OSe3Si2 (C2) was studied in PBEsol, where its mean clamped-ion dielectric constant equals 5.545 and its n_avg (long-wavelength limit, mean over directions) equals 2.355. Mg2OS3Zr (Cm) was studied in r2SCAN, where its mean clamped-ion dielectric constant equals 4.645 and its n_avg (long-wavelength limit, mean over directions) equals 2.155.